According to revTPSS, a neutral N-site vacancy (V_{N}) (site 5 of 5) in trigonal NbTi5CN5 (space group P3m1, #156) (48 atoms per supercell, pure elements as reference) (remark: doubtful: it includes the strain energy of another functional's geometry) has an energy of formation of 2.80 eV.

At the PBEsol level, a neutral O-site vacancy (V_{O}) (site 4 of 5) in monoclinic Ti4Pb2O9F2 (space group C2/m, #12) (34 atoms per supercell, pure elements as reference) shows an energy of formation of 5.37 eV.

At the PBEsol level, substitutional P on the O site (P_{O}) (site 1 of 2) in ramsdellite-type TiO2 (1/16 substitution) shows a substitutional energy of 6.61 eV.

According to HSE06, monoclinic Sn2Ag2Au3 (space group C2/m, #12) has an average DOS within approximately ±0.2 eV of the Fermi level of 0.296 states/eV per atom.